DFT results

According to r²SCAN, Sr6Ga2N [Fm-3m] has a shear elastic modulus of 17.4 GPa, a Young's modulus E of 42.6 GPa, a Poisson's ratio σ of 0.23, a ρ_calc of 3.83 g/cm^3, a bulk modulus B of 25.8 GPa and a universal anisotropy index A^U of 0.62.
At the r²SCAN level, tetragonal As2 Ru2 Y1 [I4/mmm] shows an As 4p PDOS per atom integrated over occupied states of 3.4 and a normalized first moment of the occupied As 4p projected density of states about EF of -5.24 eV.
At the r²SCAN+rVV10 level, K3La2PaSe6 [C2/m] shows a Pa–Se nearest-neighbor distance of 2.93 Å, a La–Se nearest-neighbor distance of 3.02 Å and a K–Se nearest-neighbor distance of 3.28 Å.
According to r²SCAN, Pd4CuSb2 [P4/mmm] has a Sb 5p PDOS per atom integrated over occupied states of 3.4 and a normalized first moment of the occupied Sb 5p projected density of states about EF of -4.34 eV.
According to r²SCAN, monoclinic Au2 Ca2 Pt1 [C2/m] has an average net Bader charge per Ca atom of 1.43 e, an average net Bader charge per Pt atom of -1.04 e and an average net Bader charge per Au atom of -0.91 e.
According to r²SCAN, Hf4InSn [Cmmm] has a resistivity–mean free path product along the worst axis of 24.7 ×10⁻¹⁶ Ω m².
According to r²SCAN, orthorhombic Ni3 Pd1 Zr4 [Pmm2] has a mean atomic volume of 17.2 A^3/atom.
According to r²SCAN, Li4CrPu3S8 [R-3m] has a heat of formation of -1.71 eV/atom.